| Crystal | Space group | Case | Method | Remark | Ionisation energy [eV] |
|---|---|---|---|---|---|
| ordered BeHg0.5Zn0.5S2(010) | Cm | 3.7 Å thick film | HSE06 | - | 7.13 |
| barium metasilicate(001) | P2_12_12_1 | 12.4 Å thick film | r2SCAN | - | 5.14 |
| SrAuP(001) | P2_13 | 13.1 Å thick film | HISS | - | 4.14 |
| ordered Ga0.5Al0.5Cl2(001) | P2_1/c | 14.1 Å thick film | PBEsol | - | 7.08 |
| MgZn2S3(100) | I-4m2 | 5.8 Å thick film | r2SCAN+D4 | - | 6.21 |
| lithium orthoniobate(100) | I4/mmm | 6.1 Å thick film | r2SCAN | - | 6.27 |
| AsP | - | ultrathin sheet | SOGGA | - | 5.74 |
| cadmium iodide | P-3m1 | ultrathin sheet, 4-layer | PBEsol+D3(BJ) | - | 6.34 |
| NaPSe3(110) | C2/m | 12.0 Å thick film | PBEsol | - | 5.31 |
| Fr2RbNbTe4(100) | I-42m | 13.8 Å thick film | PBEsol | doubtful: the cells may differ in a second way, such as a distortion that only some of them made, so their differences needn't come from the stated change | 4.86 |
| AuInTe2 | - | neutral Te(In) defect in a sheet, calculated in a cell of 32 atoms | vdW-DF-C09 | - | 4.70 |
| SrInBF6 | P1 | ultrathin sheet, 2-layer | TM | doubtful | 7.02 |
| strontium peroxide | - | thin (100)-oriented layer, ~10 Å thick, outermost O replaced by S | HISS | - | 6.39 |
| TiP2S6 | R3 | ultrathin sheet, 2-layer | rVV10 | - | 6.49 |
| MnAuO3(100) | P2_1/m | 4.4 Å thick film | PBEsol | not the ground state | 6.06 |
| Sb2SeTe2 | C2/m | ultrathin sheet, 1-layer slab | SCAN+rVV10 | - | 5.18 |
| Mg8SiSn3 | - | (111) film, about 12 Å thick | LDA | - | 3.55 |
| Ba4PBiO(100) | I4mm | 10.2 Å thick film | HSE06 | - | 2.16 |
| Ag2CuPS4(100) | I-4 | 13.8 Å thick film | HSE06 | - | 6.44 |
| GaBNP | - | In substituting for Ga in a sheet, 1 in 8 | optPBE-vdW | - | 5.52 |
| Pb4SSe2Te | R3m | (11-20) surface, 4.3 Å film | PBEsol | - | 4.83 |
| Co2Ge3O8(100) | C2/m | 4.8 Å thick film | r2SCAN | - | 4.95 |
| ordered ZnS0.2Se0.4Te0.4(100) | I-4m2 | 4.1 Å thick film | HSE06 | - | 5.71 |
| Pb2SBr2 | Cmcm | sheet, 1 layer | r2SCAN+rVV10 | - | 5.62 |
| GaB4As5(100) | Imm2 | 5.2 Å thick film | HSE06 | - | 5.77 |
| SnGe | P63mc | (10-10) surface, 15.0 Å film, hydrogen-capped | HSE06 | - | 4.64 |
| AsSeCl | C2/m | sheet, 3 layers | EV93 | - | 5.57 |
| HfZr2S6 | P-31m | ultrathin sheet, 1-layer slab | HSEsol | - | 7.06 |
| Y2ScN3(11-20) | P-3m1 | 10.0 Å thick film | PBEsol | - | 3.01 |
| MgPbS2(100) | C2/m | 5.6 Å thick film | r2SCAN | - | 4.87 |
| MgHg2Te3(010) | Imm2 | 20.6 Å thick film | r2SCAN | - | 5.52 |
| Sr2SbSnP(010) | P2_1/m | 17.6 Å thick film | PBEsol | - | 3.90 |